Calculated properties

According to GGA-PBE, Mg4Zn3O7 (space group R-3m, No. 166) (R-3m-ordered, unlike-pair fraction 14%) has a ρ of 4.880 g/cm^3, a ⟨dNN⟩ of 2.138 Å, a unit cell dimension a of 3.031 Å and a lattice parameter c of 52.02 Å.
According to vdW-DF2, Cd2SeTe (space group R3m) (-3% biaxial strain in the (0001) plane) has an E(ε) − E(0) of 12.46 meV/atom and an average in-plane stress (tensile positive) of -1.865 GPa.